Calculated properties

compound  system  method  remark  energy relative to the wurtzite phase [meV per formula unit]
sphalerite-type GaN with Si occupying 6.25% of the cation sublattice and compensating vacancies occupying 2.08% of it  stress-free, one quasi-random Ga44Si3N48 cell  LDA  not checked against measurements  17.0